Simulation summary

r2SCAN+rVV10 run on Cs2NpRh2S6 (space group No. 12) finished: calculated least direct gap = 0.99 eV
G0W0 from r2SCAN, plus r2SCAN's shift by spin-orbit coupling run on half-Heusler NiSbY, based on the r2SCAN crystal structure finished: calculated least direct gap = 1.28 eV